Rh2Cl2IBr3 (P1) was studied in HSE06+D3, where its calculated bandgap energy equals 2.51 eV.